Formula	Space group	Case	Method	Calculated smallest direct gap [eV]
rhombohedral KYS2	R-3m	+0.75% biaxial strain in the (0001) plane	PW91	3.054